First-principles data

crystal  system  functional  remark  result
Si(100)-(2×1) surface with every surface dimer terminated by one H per atom  etch step (*Si)2(*SiH)Si(OH) + H2O(g) → (*Si)2Si(OH)2 + *SiH2 (H2O breaking the Si-Si dimer bond), 1.18 nm² cell  ωB97M-V//r2SCAN+rVV10  r2SCAN+rVV10 missed its lab check on barriers  activation energy E_a, referenced to the adsorbed state 1.34 eV; energy of the transition state relative to the isolated reactants 0.92 eV; barrier height for the reverse reaction 2.15 eV
amorphous SiO₂ with 4.1 OH/nm²  reaction O-H* + O-SiH2(NEt2)* → (O)2SiH2* + HNEt2 (later ligand exchange; following O-H* + SiH2(NEt2)2 → O-SiH2(NEt2)* + HNEt2; the grafted Si is bonded to one O of the surface), 1.45 nm² cell  rev-vdW-DF2//r2SCAN+rVV10  r2SCAN+rVV10 missed its lab check on barriers; may be largely strain; one patch of a glass that a learned potential made  forward reaction barrier, E_a,fwd 0.52 eV; activation energy of the reverse reaction starting from the adsorbed products 0.74 eV; overall energy barrier including desorption (largest rise from any state to a later one) 0.52 eV